Crystal	Space group	Theory	Result
S₁₈Sb₁₁	P1	r²SCAN+rVV10	E_form -0.22 eV/atom
CaSn2P2	P63/mmc	r²SCAN+rVV10	E_hull 58 meV per atom; E_coh per atom 3.80 eV/atom; D_calc 3.93 g/cm³; formation enthalpy with spin-orbit coupling -0.549 eV/atom
Cd₂O₆TeTl₂	C2/m	DFT-r2SCAN	mean atomic volume 16.6 Å3/atom
ClF₃Fr	I4/mmm	r²SCAN+SOC	spin-splitting energy ΔE (VB) 0.00 meV; linear spin-splitting coefficient for holes 0.00 eV Å; SOC-induced conduction-band spin splitting 0.00 meV; conduction band spin splitting parameter αc 0.00 eV Å